Relaxed structures from a DFT study of a Si vacancy near the interface of Al2O3 on Si(001)

They can include metastable forms and reference structures, such as a clean host or a free molecule. Learned potentials proposed many of the starting structures, and made any amorphous part.

A periodic cell (Al54H4O93Si103, charge +1, net moment 1 μB), relaxed in HSE06:
254
Lattice="10.8885 0 0 0 10.8885 0 0.0498 0.3116 31.9149" pbc="T T T"
O 9.675 1.802 0.143
O 3.858 7.069 0.064
O 1.078 4.164 0.418
Si 4.992 5.956 0.484
Si 5.965 10.383 0.476
Si 7.739 8.77 0.599
Si 10.625 0.541 0.725
Si 8.258 2.608 0.653
Si 2.921 8.238 0.73
Si 2.376 3.22 0.838
Si 10.813 5.306 0.778
Si 6.731 7.011 1.728
Si 6.785 1.28 1.851
Si 1.302 6.942 1.875
Si 9.455 9.733 1.879
Si 4.063 4.357 1.964
Si 4.28 9.626 1.981
Si 1.364 1.538 2.072
Si 9.132 4.204 2.306
Si 5.523 2.855 3.109
Si 0.042 8.393 3.172
Si 2.871 0.155 3.252
Si 2.703 5.664 3.334
Si 8.196 0.153 3.359
Si 10.809 2.873 3.409
Si 5.568 8.252 3.358
Si 7.194 4.146 4.242
Si 4.199 1.556 4.592
Si 1.504 9.656 4.591
Si 9.605 1.422 4.744
Si 1.405 4.225 4.653
Si 4.179 6.913 4.657
Si 6.886 9.645 4.693
Si 9.823 7.198 4.833
Si 5.721 5.512 5.76
Si 0.153 0.086 5.991
Si 5.514 0.162 5.982
Si 2.819 2.87 5.963
Si 8.241 2.855 5.951
Si 0.087 5.566 6.034
Si 2.831 8.291 5.986
Si 8.215 8.31 6.061
Si 4.287 4.219 7.214
Si 1.472 1.496 7.339
Si 6.887 1.51 7.339
Si 9.574 4.212 7.349
Si 6.88 6.869 7.327
Si 4.158 9.678 7.342
Si 1.481 6.965 7.37
Si 9.691 9.653 7.365
Si 2.903 5.558 8.625
Si 2.8 0.127 8.712
Si 8.283 0.14 8.675
Si 0.083 2.849 8.68
Si 5.529 2.873 8.679
Si 8.251 5.57 8.721
Si 0.11 8.293 8.733
Si 5.527 8.283 8.665
Si 4.173 1.5 10.024
Si 1.491 4.215 9.985
Si 6.922 9.644 10.013
Si 9.626 1.492 10.08
Si 6.888 4.209 10.065
Si 4.188 6.929 10.056
Si 9.616 6.953 10.057
Si 1.445 9.666 10.099
Si 5.578 0.159 11.34
Si 0.123 5.589 11.341
Si 2.796 2.833 11.372
Si 8.224 2.84 11.429
Si 5.58 5.599 11.434
Si 2.811 8.276 11.413
Si 8.261 8.307 11.427
Si 0.074 0.127 11.472
Si 4.202 4.167 12.683
Si 9.604 4.274 12.68
Si 4.236 9.675 12.656
Si 1.45 1.51 12.8
Si 6.875 1.466 12.822
Si 1.43 6.916 12.772
Si 6.949 6.955 12.842
Si 9.563 9.671 12.842
Si 10.883 2.925 14.048
Si 2.864 5.505 14.005
Si 2.907 10.984 14.042
Si 5.493 2.851 14.149
Si 0.031 8.261 14.147
Si 5.572 8.409 14.093
Si 8.331 5.56 14.198
Si 8.19 11.023 14.264
Si 4.195 6.957 15.255
Si 1.485 9.66 15.337
Si 1.472 4.183 15.354
Si 4.134 1.473 15.545
Si 9.534 1.646 15.51
Si 6.884 4.186 15.505
Si 9.634 6.938 15.668
Si 6.802 9.681 15.705
Si 0.504 0.59 16.381
Si 2.183 2.277 16.557
Si 5.745 5.888 16.628
Si 2.707 8.124 16.6
Si 0.545 5.798 16.749
Si 7.986 2.72 17.033
Si 8.008 8.101 17.015
Si 5.625 0.435 17.079
O 1.6 7.009 17.119
O 6.892 6.906 17.259
O 6.996 1.38 17.49
H 0.193 0.291 17.807
H 4.981 5.314 17.751
O 3.605 8.707 17.791
O 2.183 2.352 18.215
O 0.45 5.045 18.199
O 8.544 8.756 18.382
O 8.302 3.348 18.46
O 5.214 0.387 18.708
Al 1.064 3.626 19.248
Al 1.617 0.851 19.284
O 1.49 10.032 19.29
Al 7.038 0.893 19.402
Al 3.734 8.263 19.452
O 8.794 0.609 19.599
O 2.495 4.665 19.61
O 5.435 7.606 19.614
O 0.352 2.049 19.684
O 5.395 4.707 19.83
Al 1.16 6.044 19.761
O 7.915 5.608 19.863
Al 8.653 9.635 19.925
O 2.246 7.474 19.994
Al 7.651 3.773 20.138
Al 6.254 6.146 20.061
O 10.691 7.2 20.1
O 6.59 2.303 20.304
O 6.916 10.167 20.293
Al 4.454 0.218 20.396
Al 0.856 8.778 20.36
O 2.908 1.059 20.492
Al 9.838 1.598 20.629
Al 3.897 4.427 20.593
O 0.272 4.672 20.573
Al 9.116 6.633 20.704
O 4.294 9.413 20.674
O 10.168 9.621 20.813
Al 6.029 8.727 20.956
O 8.072 8.108 21.08
O 9.071 3.127 21.157
O 4.137 3.03 21.635
O 6.113 6.603 21.805
O 5.24 0.735 21.906
O 10.607 0.924 22.048
O 3.406 5.49 22.029
Al 2.819 1.898 22.053
Al 5.857 2.503 22.057
O 6.934 4.054 22.057
Al 10.43 4.444 22.142
O 1.37 9.19 22.121
O 9.081 5.693 22.232
O 1.542 3.113 22.396
Al 10.641 10.027 22.523
O 6.214 9.14 22.726
Al 4.656 6.467 22.763
O 7.359 1.675 22.917
Al 8.197 8.445 22.886
Al 6.664 10.934 22.909
Al 8.325 3.122 22.969
Al 2.166 4.647 22.996
O 0.712 5.606 23.061
Al 7.221 5.575 23.101
O 9.985 8.301 23.188
O 2.164 0.879 23.314
O 3.977 7.965 23.261
O 8.342 10.216 23.261
O 10.072 3.171 23.432
Al 2.415 8.752 23.422
Al 0.433 1.813 23.494
O 5.274 2.741 23.971
O 5.484 5.571 24
Al 10.893 6.99 23.955
O 7.652 7.151 23.963
O 7.963 4.356 24.311
Al 4.969 9.18 24.27
O 10.75 10.806 24.252
O 2.963 4.177 24.485
O 5.716 10.828 24.488
O 1.451 7.835 24.595
Al 4.743 4.211 24.716
O 3.182 9.749 24.724
Al 9.131 10.478 24.842
Al 2.126 0.428 25.068
Al 5.069 1.424 25.08
O 1.033 2.048 25.283
O 10.267 6.158 25.38
Al 8.869 5.08 25.595
Al 7.391 7.689 25.647
O 5.701 8.297 25.642
O 3.435 1.558 25.659
O 8.553 9.046 25.71
Al 2.326 3.113 25.845
O 8.534 0.597 26.199
Al 1.98 8.447 26.214
O 4.505 4.354 26.493
O 7.736 6.121 26.455
O 1.437 10.235 26.461
O 5.859 2.008 26.568
O 1.818 4.872 26.704
O 3.45 7.439 26.749
O 9.846 4.253 26.843
Al 0.238 5.777 26.969
Al 3.413 5.712 27.058
Al 7.338 1.369 27.191
O 0.774 7.545 27.226
Al 5.181 8.12 27.409
Al 8.215 9.766 27.359
O 2.773 2.861 27.69
Al 4.732 2.869 27.688
O 7.231 8.302 27.678
Al 0.392 10.893 27.742
Al 9.626 3.009 28.014
O 9.924 9.755 27.966
O 7.93 2.64 28.211
O 5.643 6.546 28.244
Al 7.604 6.605 28.178
O 7.034 10.888 28.225
O 10.611 1.568 28.315
O 4.662 9.422 28.378
Al 10.612 8.17 28.523
O 9.399 6.934 28.625
Al 1.878 4.242 28.695
O 4.423 1.356 28.797
O 0.458 5.278 28.754
O 3.314 5.286 28.825
Al 2.698 1.571 28.945
O 5.593 3.774 28.979
O 1.75 10.991 28.983
Al 5.434 10.749 29.11
O 7.935 5.227 29.291
Al 4.988 5.403 29.392
Al 7.273 3.644 29.573
O 9.855 3.518 29.712
Al 9.764 5.431 29.695
O 1.643 2.783 29.818
O 0.483 8.65 29.948
Al 10.886 2.142 30.13
Al 1.307 10.02 30.427
O 5.672 10.893 30.836
O 5.468 5.599 31.013
O 0.317 0.56 31.064
H 8.246 8.744 31.137
O 7.501 3.252 31.232
O 10.061 5.916 31.349
H 3.111 2.996 31.556
O 2.465 9.676 31.616

A periodic cell (Al54H4O93Si103, charge -1, net moment 1 μB), relaxed in HSE06:
254
Lattice="10.8885 0 0 0 10.8885 0 0.0498 0.3116 31.9149" pbc="T T T"
O 9.72 1.761 0.056
O 3.893 7.04 0.074
O 1.065 4.149 0.394
Si 5.033 5.936 0.518
Si 5.977 10.351 0.492
Si 8.288 2.582 0.647
Si 7.752 8.744 0.634
Si 10.645 0.49 0.749
Si 2.941 8.197 0.747
Si 2.372 3.225 0.847
Si 10.808 5.304 0.798
Si 6.811 1.248 1.838
Si 6.778 6.966 1.778
Si 1.291 6.95 1.898
Si 9.492 9.682 1.913
Si 4.073 4.337 1.976
Si 4.285 9.611 1.993
Si 1.372 1.531 2.08
Si 9.125 4.191 2.278
Si 5.538 2.82 3.107
Si 2.864 0.133 3.267
Si 2.706 5.654 3.334
Si 10.88 8.303 3.283
Si 8.207 0.124 3.361
Si 10.817 2.88 3.405
Si 5.593 8.248 3.366
Si 7.234 4.158 4.166
Si 9.451 6.833 4.459
Si 4.2 1.537 4.584
Si 1.472 9.628 4.566
Si 9.615 1.419 4.734
Si 1.382 4.254 4.676
Si 4.184 6.917 4.653
Si 6.93 9.609 4.726
Si 5.763 5.529 5.723
Si 2.83 2.885 5.945
Si 8.264 2.886 5.921
Si 0.034 5.69 5.938
Si 0.165 0.086 5.988
Si 5.541 0.157 5.971
Si 2.831 8.301 5.979
Si 8.368 8.263 5.98
Si 4.312 4.242 7.183
Si 1.485 1.507 7.322
Si 6.912 1.531 7.313
Si 9.627 4.256 7.29
Si 1.469 6.946 7.328
Si 6.939 6.918 7.265
Si 4.173 9.681 7.326
Si 9.672 9.657 7.341
Si 2.921 5.587 8.593
Si 5.561 8.289 8.632
Si 2.82 0.14 8.694
Si 8.313 0.167 8.656
Si 0.097 2.877 8.65
Si 5.548 2.892 8.652
Si 8.272 5.585 8.672
Si 0.133 8.316 8.698
Si 4.193 1.518 10.003
Si 1.515 4.234 9.957
Si 6.914 4.233 10.034
Si 4.216 6.941 10.029
Si 9.636 6.97 10.021
Si 6.942 9.666 9.986
Si 9.64 1.523 10.062
Si 1.46 9.677 10.077
Si 5.597 0.175 11.321
Si 0.14 5.607 11.315
Si 0.092 0.148 11.449
Si 2.814 2.852 11.354
Si 8.242 2.868 11.413
Si 5.605 5.615 11.412
Si 2.835 8.292 11.389
Si 8.28 8.322 11.4
Si 4.254 9.693 12.641
Si 4.223 4.186 12.667
Si 9.621 4.298 12.667
Si 1.449 6.933 12.748
Si 1.466 1.528 12.783
Si 6.893 1.487 12.804
Si 6.969 6.972 12.823
Si 9.58 9.687 12.82
Si 10.897 2.944 14.035
Si 2.881 5.523 13.988
Si 2.922 11.001 14.029
Si 5.511 2.868 14.137
Si 0.049 8.278 14.129
Si 5.588 8.423 14.078
Si 8.207 0.153 14.248
Si 8.351 5.582 14.189
Si 4.212 6.972 15.247
Si 1.486 4.203 15.341
Si 1.504 9.672 15.325
Si 4.148 1.493 15.537
Si 9.549 1.661 15.504
Si 6.903 4.203 15.499
Si 9.651 6.959 15.659
Si 6.818 9.696 15.692
Si 0.528 0.608 16.364
Si 2.196 2.3 16.547
Si 5.764 5.906 16.621
Si 2.721 8.135 16.592
Si 0.559 5.815 16.737
Si 7.998 2.732 17.03
Si 8.022 8.119 17.006
Si 5.632 0.446 17.067
O 1.618 7.019 17.128
O 6.904 6.927 17.265
O 7.001 1.393 17.497
H 5.002 5.336 17.749
H 0.228 0.321 17.799
O 3.602 8.718 17.801
O 2.173 2.371 18.214
O 0.456 5.064 18.196
O 8.548 8.764 18.387
O 8.306 3.347 18.471
O 5.217 0.4 18.708
Al 1.055 3.634 19.238
Al 1.605 0.86 19.265
O 1.476 10.039 19.309
Al 7.032 0.9 19.393
Al 3.72 8.268 19.456
O 8.787 0.612 19.606
O 2.481 4.67 19.631
O 5.417 7.602 19.638
O 0.345 2.057 19.689
O 5.381 4.704 19.847
Al 1.144 6.05 19.756
O 7.903 5.606 19.876
Al 8.645 9.637 19.926
O 2.232 7.479 20.005
Al 7.648 3.769 20.14
Al 6.241 6.143 20.078
O 10.677 7.207 20.111
O 6.585 2.303 20.311
O 6.912 10.169 20.294
Al 4.445 0.234 20.388
Al 0.843 8.783 20.372
O 2.896 1.069 20.486
Al 9.834 1.6 20.632
Al 3.883 4.428 20.608
O 0.244 4.68 20.564
Al 9.106 6.629 20.715
O 4.284 9.428 20.668
O 10.15 9.619 20.826
Al 6.016 8.742 20.955
O 8.056 8.102 21.09
O 9.064 3.126 21.167
O 4.123 3.028 21.648
O 6.104 6.584 21.824
O 5.234 0.734 21.904
O 3.397 5.49 22.043
O 10.598 0.924 22.052
Al 2.79 1.903 22.051
Al 5.847 2.501 22.067
O 6.925 4.048 22.069
Al 10.427 4.435 22.143
O 1.353 9.193 22.135
O 9.073 5.687 22.242
O 1.517 3.124 22.383
Al 10.62 10.027 22.534
O 6.195 9.14 22.728
Al 4.647 6.463 22.782
O 7.351 1.671 22.923
Al 8.181 8.438 22.896
Al 6.651 10.932 22.915
Al 8.316 3.119 22.978
Al 2.154 4.645 23.004
O 0.702 5.606 23.065
Al 7.206 5.567 23.117
O 9.97 8.294 23.199
O 2.146 0.894 23.326
O 3.96 7.962 23.268
O 8.328 10.211 23.262
O 10.061 3.167 23.441
Al 2.399 8.754 23.435
Al 0.415 1.805 23.513
O 5.267 2.732 23.984
O 5.467 5.559 24.019
Al 10.877 6.982 23.969
O 7.632 7.146 23.972
O 7.952 4.348 24.321
Al 4.951 9.182 24.277
O 10.723 10.814 24.256
O 2.949 4.156 24.48
O 5.703 10.828 24.492
O 1.435 7.837 24.604
Al 4.721 4.198 24.731
O 3.173 9.765 24.714
Al 9.106 10.482 24.852
Al 2.116 0.435 25.089
Al 5.055 1.42 25.101
O 1.023 2.051 25.294
O 10.248 6.14 25.384
Al 8.857 5.058 25.616
O 5.675 8.285 25.64
O 3.421 1.562 25.682
Al 7.368 7.679 25.663
O 8.52 9.047 25.706
Al 2.306 3.128 25.876
O 8.505 0.605 26.19
Al 1.948 8.434 26.238
O 4.467 4.333 26.503
O 7.713 6.102 26.457
O 1.414 10.225 26.467
O 5.84 2.003 26.586
O 1.806 4.872 26.679
O 9.84 4.226 26.85
O 3.424 7.428 26.759
Al 0.226 5.751 26.98
Al 3.387 5.699 27.088
Al 7.324 1.368 27.207
O 0.745 7.526 27.221
Al 5.154 8.106 27.413
Al 8.189 9.755 27.366
O 2.736 2.86 27.727
Al 4.702 2.85 27.714
O 7.21 8.279 27.664
Al 0.382 10.871 27.789
Al 9.628 2.986 28.043
O 9.897 9.734 27.951
O 7.92 2.642 28.213
O 5.609 6.531 28.242
Al 7.582 6.584 28.186
O 7.015 10.875 28.223
O 10.581 1.534 28.358
O 4.65 9.427 28.356
Al 10.585 8.153 28.52
O 9.381 6.912 28.608
O 4.394 1.348 28.813
Al 1.855 4.22 28.776
O 0.453 5.273 28.755
O 3.291 5.272 28.85
Al 2.664 1.563 28.99
O 5.575 3.769 28.98
O 1.76 10.962 28.984
Al 5.414 10.737 29.133
O 7.913 5.22 29.298
Al 4.972 5.396 29.423
Al 7.254 3.636 29.588
O 9.848 3.53 29.714
Al 9.751 5.423 29.717
O 1.595 2.758 29.855
O 0.487 8.649 29.91
Al 10.822 2.137 30.25
Al 1.331 9.988 30.444
O 5.677 10.865 30.84
O 5.494 5.583 31.024
O 0.36 0.507 31.084
O 7.515 3.194 31.213
H 8.249 8.714 31.164
O 10.077 5.928 31.343
H 3.114 3.006 31.559
O 2.521 9.609 31.576

A periodic cell (Al54H4O93Si103, charge -2), relaxed in HSE06:
254
Lattice="10.8885 0 0 0 10.8885 0 0.0498 0.3116 31.9149" pbc="T T T"
O 4.157 7.08 0.213
Si 8.455 2.543 0.517
Si 0.174 5.273 0.526
Si 2.543 3.204 0.607
Si 6.092 10.232 0.576
Si 10.691 0.35 0.658
Si 5.157 5.853 0.656
Si 3.086 8.206 0.743
Si 7.743 8.434 0.975
Si 6.91 1.294 1.794
Si 9.468 4.232 1.839
Si 1.372 6.945 1.803
Si 1.399 1.57 1.897
Si 9.51 9.638 1.946
Si 4.016 4.314 1.988
Si 4.326 9.637 2.045
Si 6.799 6.602 2.325
Si 5.529 2.862 3.073
Si 2.865 0.209 3.189
Si 10.878 2.933 3.204
Si 0.028 8.277 3.242
Si 8.22 0.152 3.348
Si 2.684 5.686 3.326
Si 5.521 8.238 3.479
Si 6.834 4.629 4.121
Si 9.384 6.901 4.421
Si 4.167 1.608 4.548
Si 1.39 9.758 4.5
Si 9.551 1.62 4.604
Si 1.316 4.3 4.618
Si 4.003 7.036 4.734
Si 6.888 9.68 4.726
Si 8.176 3.188 5.706
Si 0.047 0.234 5.907
Si 5.499 0.252 5.947
Si 2.763 2.953 5.907
Si 5.492 5.648 5.859
Si 10.861 5.759 5.887
Si 8.322 8.339 5.969
Si 2.686 8.468 5.988
Si 6.875 1.729 7.181
Si 9.552 4.359 7.241
Si 1.414 1.577 7.277
Si 4.14 4.314 7.252
Si 6.857 7.013 7.259
Si 1.363 7.05 7.303
Si 4.122 9.779 7.312
Si 9.597 9.779 7.3
Si 8.237 0.316 8.579
Si 0.021 2.957 8.601
Si 5.487 2.978 8.623
Si 2.791 5.692 8.613
Si 8.202 5.672 8.647
Si 5.502 8.387 8.628
Si 2.755 0.227 8.669
Si 0.04 8.423 8.671
Si 6.884 9.792 9.944
Si 4.136 1.598 9.978
Si 9.578 1.607 10.029
Si 1.41 4.319 9.952
Si 6.854 4.312 10.012
Si 4.152 7.024 10.015
Si 9.559 7.064 9.998
Si 1.401 9.752 10.051
Si 5.533 0.258 11.308
Si 2.752 2.935 11.325
Si 0.052 5.694 11.308
Si 0.034 0.224 11.42
Si 8.183 2.943 11.392
Si 5.546 5.69 11.394
Si 2.775 8.37 11.375
Si 8.213 8.422 11.37
Si 4.203 9.761 12.628
Si 4.176 4.249 12.651
Si 9.556 4.367 12.659
Si 1.395 6.999 12.731
Si 1.418 1.595 12.758
Si 6.842 1.558 12.79
Si 6.917 7.048 12.799
Si 9.536 9.754 12.802
Si 2.876 0.179 14.018
Si 10.85 3.007 14.012
Si 2.832 5.583 13.968
Si 5.465 2.931 14.135
Si 10.896 8.34 14.12
Si 5.539 8.486 14.063
Si 8.159 0.211 14.227
Si 8.29 5.644 14.18
Si 4.177 7.018 15.227
Si 1.454 4.243 15.322
Si 1.477 9.722 15.321
Si 4.118 1.538 15.539
Si 9.515 1.707 15.479
Si 6.866 4.247 15.511
Si 9.621 6.998 15.641
Si 6.787 9.741 15.678
Si 0.489 0.652 16.354
Si 2.161 2.337 16.541
Si 5.721 5.953 16.619
Si 2.701 8.175 16.587
Si 0.538 5.851 16.724
Si 7.984 2.755 17.033
Si 7.998 8.152 16.983
Si 5.614 0.481 17.072
O 1.583 7.069 17.1
O 6.867 6.974 17.246
O 6.988 1.417 17.495
H 0.183 0.363 17.787
H 4.954 5.403 17.755
O 3.603 8.715 17.801
O 2.139 2.391 18.208
O 0.477 5.082 18.172
O 8.545 8.781 18.357
O 8.34 3.337 18.474
O 5.216 0.406 18.715
Al 1.601 0.864 19.262
Al 1.009 3.638 19.252
O 1.462 10.045 19.29
Al 7.037 0.876 19.403
Al 3.733 8.245 19.454
O 8.79 0.581 19.604
O 0.338 2.042 19.709
O 2.438 4.653 19.684
O 5.42 7.565 19.67
O 5.334 4.701 19.841
Al 1.135 6.048 19.758
O 7.911 5.557 19.892
Al 8.651 9.591 19.926
O 2.237 7.472 19.988
Al 6.248 6.096 20.114
O 10.683 7.212 20.1
Al 7.707 3.726 20.169
O 6.606 2.29 20.311
O 6.922 10.13 20.282
Al 4.437 0.238 20.405
Al 0.849 8.779 20.36
O 2.886 1.071 20.488
O 0.136 4.708 20.509
Al 3.863 4.403 20.638
Al 9.84 1.537 20.654
Al 9.153 6.542 20.737
O 4.285 9.424 20.651
O 10.158 9.603 20.82
Al 6.01 8.729 20.951
O 8.093 8.046 21.081
O 9.102 3.069 21.194
O 4.126 2.993 21.675
O 5.275 0.705 21.9
O 6.148 6.527 21.85
Al 2.712 1.943 22.037
O 10.585 0.868 22.077
Al 5.866 2.475 22.095
O 6.96 4.006 22.076
O 3.43 5.476 22.063
O 1.362 9.166 22.13
Al 10.531 4.342 22.162
O 1.493 3.225 22.251
O 9.118 5.615 22.273
Al 10.608 9.969 22.54
O 6.205 9.103 22.713
Al 4.696 6.412 22.809
O 7.401 1.623 22.909
Al 8.202 8.369 22.888
Al 6.686 10.893 22.901
Al 8.355 3.082 22.994
Al 2.205 4.629 23.038
Al 7.242 5.515 23.14
O 0.748 5.584 23.063
O 9.995 8.242 23.201
O 8.352 10.145 23.239
O 2.071 0.936 23.312
O 3.993 7.91 23.256
Al 2.431 8.699 23.407
O 10.1 3.091 23.484
Al 0.338 1.655 23.626
O 5.371 2.714 24.011
O 5.503 5.505 24.042
Al 10.904 6.931 23.98
O 7.643 7.106 23.987
O 7.989 4.297 24.342
Al 4.977 9.153 24.262
O 10.691 10.771 24.271
O 3.007 4.007 24.447
O 5.784 10.782 24.495
O 1.482 7.79 24.597
O 3.231 9.778 24.589
Al 4.756 4.154 24.785
Al 9.074 10.428 24.854
Al 2.192 0.378 25.068
Al 5.13 1.38 25.098
O 1.037 1.938 25.375
O 10.268 6.078 25.376
O 3.482 1.482 25.575
Al 8.875 5.028 25.641
Al 7.347 7.635 25.682
O 5.643 8.232 25.651
O 8.51 8.998 25.704
Al 2.333 3.054 25.918
O 8.507 0.563 26.183
Al 1.956 8.305 26.266
O 1.483 10.109 26.432
O 1.833 4.824 26.519
O 7.707 6.053 26.473
O 5.861 1.95 26.62
O 4.511 4.336 26.554
O 9.882 4.204 26.883
O 3.417 7.316 26.863
Al 0.313 5.62 26.957
Al 7.351 1.317 27.231
Al 3.3 5.551 27.215
O 0.731 7.419 27.183
Al 8.214 9.698 27.376
Al 5.133 8.038 27.45
O 2.896 2.711 27.639
O 7.206 8.236 27.645
Al 4.73 2.812 27.747
Al 0.46 10.793 27.753
O 9.943 9.676 27.919
Al 9.71 2.928 28.043
O 7.991 2.605 28.194
Al 7.574 6.552 28.203
O 7.072 10.826 28.258
O 10.609 1.437 28.36
O 5.642 6.507 28.358
O 4.688 9.386 28.389
Al 10.616 8.085 28.484
O 9.354 6.914 28.612
O 0.532 5.299 28.784
O 4.491 1.303 28.94
O 1.849 10.942 28.919
Al 2.742 1.563 28.95
O 5.608 3.751 29.004
O 3.277 5.194 29.037
Al 5.476 10.669 29.201
O 7.961 5.162 29.285
Al 7.288 3.582 29.546
Al 5.01 5.356 29.527
Al 9.767 5.41 29.632
O 9.984 3.489 29.7
Al 1.76 4.482 29.737
O 0.657 8.584 29.784
O 1.657 2.658 29.906
Al 10.872 1.974 30.18
Al 1.507 9.903 30.352
O 5.861 10.657 30.901
O 0.477 0.338 31.041
O 7.58 3.087 31.136
O 5.583 5.525 31.129
O 10.3 6.049 31.142
H 3.502 2.923 31.501
H 8.186 8.248 31.535
O 2.72 9.51 31.456
O 1.617 4.651 31.596
O 9.78 1.836 31.782
